Simulation summary

r2SCAN+rVV10 predicts that (In, Y)-codoped AlN in the rocksalt structure (16.7% and 16.7% of cation sites, respectively) (fully relaxed, single Al32In8Y8N48 SQS) (remark: not checked against measurements) has a cell length a of 4.349 Å. ωB97X-D3(BJ) predicts that the transition state of the gas-phase oxygen transfer Ir(EtCp)(CO) + N2O → IrO(EtCp)(CO) + N2 (on the triplet potential energy surface) has a N···O separation in the bond undergoing cleavage of 1.30 Å, a Mayer bond order for the N-O bond being cleaved of 1.19, a length of the forming Ir–O bond of 2.37 Å and a Mayer bond order (MBO) of the Ir–O bond being formed of 0.30.